First-principles data

NbS3SeTi (space group Cm) was studied in rVV10, where its density of states within about 0.2 eV of the Fermi level equals 0.491 states/eV per atom.
Ge3Pb2 (space group Imma) was studied in HSE, where its density of states within about 0.2 eV of the Fermi level equals 0.130 states/eV per atom.
Within HSE, Pt2Mo-type Ni2V (ε_biax = -0.8% in the (010) plane) is found to have a density of states within about 0.2 eV of the Fermi level of 0.591 states/eV per atom, a mean Fermi velocity of 5.103 10⁵ m/s, an energy relative to the unstrained cell of 1.086 meV/atom and a mean in-plane stress, positive in tension of -1.904 GPa.
BaP2V2 (space group I4/mmm) was studied in r2SCAN+SOC, where its density of states within about 0.2 eV of the Fermi level equals 0.622 states/eV per atom.